diamond cubic Si (Fd-3m), Zn on Si's site next to interstitial C, charge -1, spin 1/2, about C2v symmetry, nucleus: Si with 1 C at 1.80 Å and 3 Si at 2.33 to 2.46 Å, 1.8 Å from the atom with the most spin, mean of 2 alike
functional: r2SCAN on HSE06 geometries
remark: a lower, rearranged state exists
atomic spin population (Voronoi partitioning): 0.005 electrons